Computed values

We ran rev-vdW-DF2 on an ordered monolayer of the carboxylic acid C5H10O2 (R-COOH → RCOO* + ½ H2, R = butyl) on (0001) face of bare cobalt (coverage 4.76 molecules nm⁻², 1 per surface cell) (remark: not checked against measurements; uncertain by about 0.2 μB) and found that its spin moment change Δms of the FM slab on coating is 0.0 μB per molecule.